ordered In0.25Al0.75P in P-43m, No. 215, Sb_In center, ordered alloy, elemental reference states for all atomic chemical potentials
functional: DFT-HSE06
remark: not checked against measurements
defect formation energy with EF halfway between the VBM and CBM: 2.20 eV
equilibrium charge state for a mid-gap Fermi level: 2 e
formation energy (charge +2, Fermi level at VBM): -0.20 eV
formation energy (charge +1, Fermi level at VBM): 1.06 eV
formation energy (charge 0, Fermi level at VBM): 2.72 eV
formation energy (charge -1, Fermi level at VBM): 5.04 eV